Simulation summary

Q: What does r2SCAN with HSE06 band edges give for the Bi_Zr defect in HZO (space group P21, no. 4) (an ordered alloy) (remark: such peaks were too low in GaN; this method missed its lab check on levels)?
A: The PL band maximum ħω_max for radiative capture of a CBM electron in charge state +1 is 2.79 eV.

Q: What does scalar-relativistic r2SCAN give for a single gas-phase pair of neutral Nb and Mo atoms (lowest electronic state found, spin-unrestricted)?
A: The ⟨S**2⟩ at r = 0.3 Å is 0.76, the ⟨S**2⟩ at r = 0.35 Å is 0.76, the ⟨S**2⟩ at r = 0.4 Å is 1.75, the ⟨S**2⟩ at r = 0.45 Å is 1.44, the ⟨S**2⟩ at r = 0.5 Å is 0.77 and the ⟨S**2⟩ at r = 0.6 Å is 0.77.

Q: What does RPBE-D3//r2SCAN+rVV10 give for HfCl4 adsorbed on Br-terminated Si(100)-(2×1) with one Br per dimer atom (coverage 0.85 per nm², intact) (remark: not checked against measurements)?
A: The adsorbate binding energy E_b (more negative = stronger binding) is -0.32 eV.

Q: What does r2SCAN-D4//ωB97X-D3(BJ) give for the gas-phase dissociative electron attachment e⁻ + Hf(NMe2)3 → Hf(NMe2)2 + NMe2⁻ (remark: not checked against measurements)?
A: The thermodynamic energy threshold E_thr at 0 K is 3.52 eV.

Q: What does LDA give for wurtzite-type AlN with La substituting 16.7% of the cations in c-axis-oriented columns (stress-free, Al40La8N48 cell, single domain) (remark: not checked against measurements)?
A: The piezoelectric coefficient e33 is 1.05 C/m2, the piezoelectric coefficient e31 is -0.56 C/m2, the piezoelectric coefficient e15 is -0.60 C/m2 and the clamped-film piezoelectric coefficient e31,f is -0.85 C/m2.

Q: What does scalar-relativistic ωB97M-V give for a single gas-phase pair of neutral He and Mo atoms (lowest electronic state found, spin-unrestricted) (remark: unlike r2SCAN's)?
A: The net unpaired electron count at an internuclear distance of 1.5 Å is 4.

Task: estimate the r2SCAN+rVV10 result for one Rh atom on suspended graphene containing a single C vacancy (at the transition state for passing through) (remark: the spin state depends on the k-mesh).
Answer: Rh magnetic moment (Hirshfeld) 0.10 Bohr magnetons and net spin magnetization 0 Bohr magnetons

Q: What does ωB97M-V//r2SCAN+rVV10 give for the reaction Hf* + 4 F* + 3 Zn(C2H5)2(g) → Hf vacancy + HfF(C2H5)3(g) + 3 ZnF(C2H5)(g) at a top Hf atom (originally bonded to 5 F and 1 O) on amorphous HfO2 with 6.7 F/nm² (1.19 nm² cell) (remark: r2SCAN+rVV10 missed its lab check on which materials etch; one patch of a glass that a learned potential made; the surface is metastable, as it has a lower form)?
A: The ΔE_overall per atom removed is 8.02 eV.

Task: estimate the r2SCAN+rVV10 result for an antiparallel bilayer of Bi2Se3 on InSe with its upper layer shifted 5/12 of the cell's long diagonal from AbbA AcBaC stacking (sites lettered from the bottom, anions in capitals, strained to a common lattice, AbbA BaCbA is at 1/3) (remark: not checked against measurements).
Answer: energy relative to AbbA BaCbA stacking 9.93 meV per unit cell, vertical separation between the closest atomic planes of neighboring layers 3.131 Å and potential step (top vacuum minus bottom vacuum) 8.6 mV

Task: estimate the PBEsol ΔSCF on r2SCAN+rVV10 geometries result for an O atom (bonded to H and C, and to 2 Mo of the surface) of intact adsorbed EtOH on Mo(110)-(2×1) with 0.5 ML of O in threefold hollow sites (coverage 0.89 per nm²) (remark: not checked against measurements).
Answer: core-level O 1s binding-energy shift (relative to O bonded to H and C in gaseous EtOH, after adding the adsorbate-free surface's work function) 0.20 eV

Q: What does CCSD(T)//ωB97X-D3(BJ) give for the dissociation of HNO3 into HONO and O in the gas phase (parent molecule: nitric acid) (remark: not checked against measurements)?
A: The bond cleavage energy at 0 K is 3.04 eV.

Task: estimate the r2SCAN result for a Zn atom (bonded to 4 O; 2.71 Å from the defect) at an O vacancy holding two H (charge +2; as one H on metal and a hydroxyl; the missing O was bonded to 2 In, 1 Ga and 1 Zn; nearest metals In at 2.0 Å, Zn at 2.1 Å, Ga at 2.3 Å, In at 2.8 Å and Zn at 3.2 Å) in amorphous InGaZnO4 (remark: such values missed their lab check; a learned potential made the glass).
Answer: nuclear quadrupole coupling constant C_Q of ⁶⁷Zn -21.8 MHz and electric field gradient asymmetry parameter 0.64

Task: estimate the optB88-vdW//rev-vdW-DF2 result for the reaction Ir(MeCp)(cod)(g) + 9/2 chd(g) → Ir(s) + 9/2 C6H6(g) + 7 C2H4(g) (chd: 1,3-cyclohexadiene, cod: 1,5-cyclooctadiene) (remark: this method missed its lab check, putting depositions too far uphill).
Answer: ΔE_elec of reaction 0.42 eV, free energy of reaction, ΔG_r, at 200 °C and a partial pressure of 1 bar for each gas -4.78 eV, free energy of reaction, ΔG_r, at 300 °C and a partial pressure of 1 bar for each gas -5.75 eV and free energy of reaction, ΔG_r, at 400 °C and a partial pressure of 1 bar for each gas -6.72 eV

Q: What does DD-PBE0 give for H interstitial in amorphous In-Ga-Zn-O (In:Ga:Zn = 1:1:2) (162-atom sample no. 4, Fermi level at the conduction band minimum, against ½H2) (remark: a learned potential made the glass; not checked against measurements; includes a lasting rearrangement of the glass)?
A: The most-stable-site formation energy (charge -1, OH plus two adjacent trapped electrons) is -0.80 eV.

Task: estimate the DD-RSH-CAM result for La on Sn's site in rutile SnO2 (space group P42/mnm).
Answer: minimum La–O interatomic distance in charge state +1 2.19 Å, off-center distance of the La dopant, charge state +1 0.53 Å, minimum La–O interatomic distance in charge state 0 2.22 Å, off-center distance of the La dopant, charge state 0 0.30 Å, minimum La–O interatomic distance in charge state -1 2.28 Å and off-center distance of the La dopant, charge state -1 0.11 Å

Q: What does B3LYP-D4/C-PCM give for OH⁻ attack on SiH2(SiH3)-H (a cluster representing silicon) with Si–H cleavage in water (3 further explicit waters, etchant at 1 mol/L, associative path) (remark: this method missed its lab check)?
A: The Gibbs free energy increase at 25 °C between the two points that define the ωB97M-V barrier is 89.1 kJ/mol.

Task: estimate the r2SCAN+rVV10 result for a slab model of the antipolar orthorhombic Pbca ZrO2 (210) surface (free-standing, 3 cation layers) (indexed on a 10.1 × 5.3 × 5.1 Å cell, bare) (remark: not checked against measurements; it may have no barrier to the lower form; only metastable).
Answer: CN_eff (cation layer 1 from the higher-E_vac side) 4.4, CN_eff (cation layer 2 from the higher-E_vac side) 6.2 and CN_eff (cation layer 3 from the higher-E_vac side) 5.2

Q: What does BEEF-vdW on rescaled rev-vdW-DF2 geometries give for a single Ni_Si defect 3.1 Å beneath the Si-terminated (111) surface of C54-TiSi2 (axes a < b < c) (remark: the same calculation in rev-vdW-DF2 missed its lab check on pure metals; the clean surface is partly reconstructed; run without spin, though it may be magnetic)?
A: The substitution energy relative to bulk Si and ferromagnetic bulk Ni is 0.40 eV and the impurity segregation energy, E(this site) − E(same site type 4.4 Å deep) is -0.28 eV.

Task: estimate the r2SCAN+rVV10 result for Pb single atom + V_S(top) + V_S(bottom), nearest pair, in free-standing 1T-PtS2 monolayer (remark: not checked against measurements; the empty opening is metastable).
Answer: activation energy for penetration of the sheet from the site where it lands 2.01 eV

Q: What does rev-vdW-DF2 with HSE06 band edges give for Al on Ga's site in zinc-blende GaSb (space group F-43m) (with the pure elements as reservoirs) (remark: an unsure finite-size correction; not checked against measurements)?
A: The defect formation energy at mid-gap is -0.06 eV and the defect charge state q (E_F at midgap) is 0.00 e.

Q: What does PBEsol ΔSCF on r2SCAN+rVV10 geometries give for an N atom (in C12H31MoN4; bonded to H, 2 C and Mo) of reacted Mo(NtBu)2(NMe2)2 (turned into C12H31MoN4 (with H from the slab, on O)) on am-SiO2 with a surface OH concentration of 4.1 per nm² (coverage 0.34 per nm²) (remark: its lab check passed, but had no case like this; one small patch, and a learned potential made the glass; the surface is metastable, as it has a lower form; other products may be lower)?
A: The N 1s XPS binding energy referred to the vacuum level of the surface before adsorption and calibrated to a single measured peak is 405.23 eV.

Task: estimate the B2GP-PLYP-D3(BJ)//ωB97X-D3(BJ) result for the process e⁻ + GaH2(AsH3) → GaH2⁻ + AsH3 (DEA, gas phase) (remark: not checked against measurements).
Answer: thermodynamic energy threshold E_thr at 0 K -0.68 eV

Q: What does PBE0-D3(BJ)//ωB97X-D3(BJ) give for gaseous Mo(O)HCl⁺ (quartet, rearranged, cation of: chlorohydridooxomolybdenum)?
A: The relative electronic energy of the doublet state (quartet = 0) is 0.55 eV.

Task: estimate the HSE06 on r2SCAN geometries result for an O atom (bonded to 2 In and 1 Ga; 3.91 Å from the defect) at interstitial H (charge -1; as a hydroxyl; nearest metals Ga at 2.3 Å, In at 2.5 Å, In at 2.8 Å, In at 3.1 Å and In at 3.4 Å) in amorphous In-Ga-O with In:Ga = 1:1 (remark: such values missed their lab check; a learned potential made the glass; metals trap two of the electrons, and in HSE06 such forms are almost never as stable as charge +1; includes a lasting rearrangement of the glass).
Answer: C_Q (e²qQ/h) of ¹⁷O 3.23 MHz